First-principles data

r2SCAN meta-GGA predicts that Zr at the Σ7 (321)[-111] symmetric tilt grain boundary in fcc Rh (one solute atom per 0.81 nm²) (remark: not checked against measurements; the host has moments that may be an artifact) has a free-surface segregation energy from a substitutional site in bulk Rh (negative if bound) (solute at its most stable site on either fracture surface) of -0.51 eV. r2SCAN meta-GGA predicts that W at the Rh(111)/TiN(001) coincidence interface (solute coverage 1 atom per 1.00 nm², 16:11 coincidence cell, 4.3° rotation, TiN strained 2.4% and -0.8%) (remark: not checked against measurements; an idealized interface, with no sites tried inside the TiN; the host has moments that may be an artifact) has a free-surface segregation energy from a substitutional site in bulk Rh (negative if bound) (solute on the TiN fracture surface) of 6.32 eV.